Computed values

r2SCAN meta-GGA gives substitutional cerium on the zinc site in wurtzite ZnO [P63mc] a distance from the Ce atom to its nearest neighbour, O (charge +2) of 2.12 Å, a displacement of the Ce atom from the lattice site (charge +2) of 0.15 Å, a distance from the Ce atom to its nearest neighbour, O (charge +1) of 2.19 Å and a displacement of the Ce atom from the lattice site (charge +1) of 0.09 Å.